formula; symmetry; case; theory; remark; result
product complex of the gas-phase reaction C6H5NH2 + Si(OH)3(Si(OH)3) → SiH(OH)3 + Si(OH)3(NHC6H5); -; "singlet; second reactant: a molecular model of an oxygen vacancy, which is an Si-Si bond; surface modeled: silica"; PW6B95-D3(BJ)//ωB97X-D3(BJ); not checked against measurements; H − H(separated reactants) at 298 K -139.8 kJ/mol
C; Fd-3m; substitutional Be dopant (BeC), net magnetization 2 μB (q = 0), 1 μB (q = -1); DD-r²SCAN; the spin is unsure; "(−/0) defect level above the top of the valence band 1.17 eV; (−/0) defect level below the bottom of the conduction band 4.41 eV"
Si(111), with one H on each top Si atom, then modified (added HCl: 0.9 per nm²); -; recoil ejection of SiCl from the surface, kick along the outward normal to the group SiCl as a whole, which has 3 Si-Si bonds to the surface and whose Si lies 2.24 Å below the highest atom, 1.15 nm² cell at 0 K; r²SCAN; Bader's method divides the host's own bonds unreliably; "pre-kick Bader charge of the kicked Si 0.60 e; mean Bader charge on the bonded Si neighbors before the kick 0.00 e"
an extra Cu atom in amorphous ZrSiO4; -; charge +2, mean over cells; HSE06 on r²SCAN geometries; "not checked against measurements; a learned potential made the glass"; migration energy barrier to a distance of 10 Å, referenced to the lowest site 2.06 eV
bare α-Al2O3(0001); -; ordered monolayer of the amine C8H19N (R-NH2 → RNH2*, R = octyl), 5.11 molecules per nm², 1 per cell; optB88-vdW on rev-vdW-DF2 geometries; "this kind of calculation missed its lab check; such changes were mostly too negative"; change in work function after coating, taken as the vacuum-level step with band bending neglected -3.75 eV
NH3-assisted hydrolysis of the Si–N bond in the silicon nitride cluster model SiF3-NHSiH3 in aqueous solution; -; 3 extra explicit H2O, [etchant] = 1 M, associative pathway; ωB97M-V/SMD//B3LYP-D4; "this method missed its lab check; no saddle was found, so a constrained structure stands in for it"; Gibbs free energy of the first transition state (Si-O bond formation) relative to the separated reactants at 25 °C 26.6 kJ/mol
fluorinated monoclinic ZrO2(-111), with 18.0 F per nm²; -; reaction Zr* + 4 F* → Zr vacancy + ZrF4(g) at a top Zr atom (originally bonded to already come out onto the surface, 6.4 Å from its site, and has 6 F), in a rebuilt form of the surface, 1.33 nm² cell; ωB97M-V//r²SCAN+rVV10; "not checked against measurements; the surface has many rebuilt forms, and lower ones may exist; the surface is metastable, as it has a lower form"; energy cost of releasing the etch product from the surface into the gas phase 2.53 eV
c-[CCH(O)CH2CH2CCHCH2CH2]* + O* → c-[CCH(O)CH2CH2CCHCH2CH]* + OH* on Ir(111); -; -; rev-vdW-DF2; not checked against measurements; reaction energy relative to isolated adsorbed species, without coadsorbate interactions -0.36 eV